Computed values

formula  space group  case  functional  remark  result
Ga2Se2Te  R3m  -  LDA (VWN)  -  mean density of states in a window of roughly ±0.2 eV centred on E<sub>F</sub> 0.303 states/eV per atom
NbMoS<sub>4</sub>  P-6m2, #187  [11-20] axis strained uniaxially by +0.75%  GFN1-xTB (tight binding)  -  mean density of states in a window of roughly ±0.2 eV centred on E<sub>F</sub> 0.747 states/eV per atom; ΔE vs. the undeformed cell 0.393 meV per atom; uniaxial stress σ (positive in tension) 0.853 GPa
L12 PdPt<sub>3</sub>  -  -  r2SCAN  -  mean density of states in a window of roughly ±0.2 eV centred on E<sub>F</sub> 1.691 states/eV per atom
CoPdPt<sub>2</sub>Ni<sub>4</sub>  Pmmm, #47  -  LDA  -  mean density of states in a window of roughly ±0.2 eV centred on E<sub>F</sub> 1.485 states/eV per atom; spin polarisation of the electronic states near the Fermi level -45.09 %; maximum local spin moment 1.677 μB
InAlTe3  P63/mmc  at 2 GPa  PBE  doubtful  mean density of states in a window of roughly ±0.2 eV centred on E<sub>F</sub> 0.126 states/eV per atom
Sr<sub>2</sub>TiNbO<sub>6</sub>  P4/mmm, #123  [001] axis strained uniaxially by -1.2%  PBEsol  -  mean density of states in a window of roughly ±0.2 eV centred on E<sub>F</sub> 0.189 states/eV per atom; ΔE vs. the undeformed cell 1.931 meV per atom; uniaxial stress σ (positive in tension) -4.085 GPa
MnCoPt3Pd3  P-4m2  -2.4% uniaxial strain along [001]  PBE  -  mean density of states in a window of roughly ±0.2 eV centred on E<sub>F</sub> 1.163 states/eV per atom; spin polarisation of the electronic states near the Fermi level -26.52 %; maximum local spin moment 3.849 μB; ΔE vs. the undeformed cell 3.461 meV per atom; uniaxial stress σ (positive in tension) -2.987 GPa
LaB<sub>2</sub>  I4/mmm, #139  with the lattice vectors of LaC<sub>2</sub>  SCAN  -  mean density of states in a window of roughly ±0.2 eV centred on E<sub>F</sub> 0.410 states/eV per atom; avg. Fermi velocity v<sub>F</sub> 7.144 10⁵ m/s
Cr<sub>2</sub>MnB<sub>2</sub>  P4/mbm, #127  with the lattice vectors of W<sub>2</sub>MnB<sub>2</sub>  PBEsol  -  mean density of states in a window of roughly ±0.2 eV centred on E<sub>F</sub> 0.674 states/eV per atom; spin polarisation of the electronic states near the Fermi level 11.54 %; maximum local spin moment 2.412 μB
CsKFe<sub>4</sub>As<sub>4</sub>  Cmmm, #65  [100] axis strained uniaxially by -0.75%  PBEsol  -  mean density of states in a window of roughly ±0.2 eV centred on E<sub>F</sub> 0.850 states/eV per atom; spin polarisation of the electronic states near the Fermi level -65.09 %; maximum local spin moment 0.859 μB
Ti<sub>2</sub>Ga<sub>2</sub>SnGe  P4mm, #99  under uniaxial strain of +1% in the [110] direction, other dimensions fixed  LDA  -  mean density of states in a window of roughly ±0.2 eV centred on E<sub>F</sub> 0.670 states/eV per atom
Sr<sub>2</sub>N  R-3m, #166  under uniaxial strain of +1% in the [0001] direction, other dimensions fixed  r2SCAN  -  mean density of states in a window of roughly ±0.2 eV centred on E<sub>F</sub> 0.286 states/eV per atom; avg. Fermi velocity v<sub>F</sub> 5.207 10⁵ m/s; ΔE vs. the undeformed cell 0.416 meV per atom; uniaxial stress σ (positive in tension) 0.447 GPa